First-principles data

orthorhombic Pu(010) slab (space group Fddd, No. 70), d<sub>slab</sub> = 4.1 Å
functional: r2SCAN
surface energy: 2.15 J/m²

tetragonal Mg<sub>2</sub>SiTe<sub>4</sub> (space group I-42m, No. 121), point defect Ga<sub>Si</sub>, site fraction 1/8
functional: r²SCAN+D3(BJ)-ATM
substitution energy: 0.21 eV

tetragonal La<sub>3</sub>ZnIn<sub>2</sub>(101) slab (space group P4/mmm, No. 123), d<sub>slab</sub> = 10.8 Å
functional: HSE06
calculated band gap: 0.00 eV

orthorhombic In<sub>4</sub>AlP<sub>2</sub>Sb<sub>3</sub>(010) slab (space group Imm2, No. 44), d<sub>slab</sub> = 4.4 Å
functional: r2SCAN
ionization potential: 4.70 eV

monoclinic Sr<sub>2</sub>Ag<sub>2</sub>ZrS<sub>5</sub> (space group C2/m, No. 12)
functional: HSE06
energy of formation: -1.50 eV per atom

tetragonal Hf<sub>2</sub>Fe<sub>2</sub>IrRhIn<sub>2</sub> (space group P-4m2, No. 115)
functional: r2SCAN
density of states within about 0.4 eV of the Fermi level: 0.319 states/eV per atom

Ga4AlBAs4Sb2 (space group Cm)
functional: optB88-vdW
remark: doubtful: the gap is so narrow that the bands may be inverted
mean electron mass: 0.04 electron masses

Rh3Pd (space group P4/mmm), Ir substituting for Rh (next to 12 Rh), 1 in 24
functional: LDA
density of states within about 0.4 eV of the Fermi level: 1.462 states/eV per atom

triclinic Y<sub>6</sub>RuI<sub>10</sub> (space group P-1, No. 2), point defect Ru<sub>I</sub>[0] (site 2 of 5), relative to the pure elements, supercell of 34 atoms
functional: r²SCAN+D3(BJ)
defect formation energy: 4.92 eV

orthorhombic Mg<sub>4</sub>La<sub>2</sub>NiAu (space group Amm2, No. 38)
functional: r2SCAN
lattice constant a: 8.177 Å
lattice constant b: 4.481 Å
lattice constant c: 10.31 Å
density: 5.543 g/cm³
mean distance to the nearest neighbour: 2.788 Å
shortest distance between two atoms: 2.721 Å

trigonal Y<sub>3</sub>NiIn<sub>3</sub>Si<sub>2</sub> (space group P31m, No. 157), point defect Si<sub>i</sub>[0], relative to the pure elements, supercell of 27 atoms
functional: HSE06
remark: doubtful: it includes the strain energy of another functional's geometry
defect formation energy: 2.56 eV

hexagonal La<sub>3</sub>CrAlS<sub>7</sub> (space group P6<sub>3</sub>, No. 173), point defect Se<sub>S</sub> (site 1 of 3), site fraction 1/14
functional: r²SCAN+rVV10
substitution energy: 0.65 eV

orthorhombic CaMg<sub>2</sub>Ir(110) slab (space group Cmcm, No. 63), d<sub>slab</sub> = 11.7 Å
functional: rev-vdW-DF2
remark: doubtful
density of states within about 0.2 eV of the Fermi level: 0.541 states/eV per atom

chalcopyrite MgGeP<sub>2</sub>, point defect Mn<sub>Ge</sub>, site fraction 1/8
functional: TM
remark: doubtful: it includes the strain energy of another functional's geometry
substitution energy: 1.26 eV

orthorhombic Ta<sub>7</sub>W<sub>5</sub> (space group Cmmm, No. 65), point defect W<sub>Ta</sub>[0] (next to 8 Ta), 24 atoms/cell
functional: r2SCAN
density of states within about 0.4 eV of the Fermi level: 0.762 states/eV per atom

tetragonal CaBiO<sub>2</sub>I (space group I4mm, No. 107)
functional: PBEsol
volume: 20.8 Å³ per atom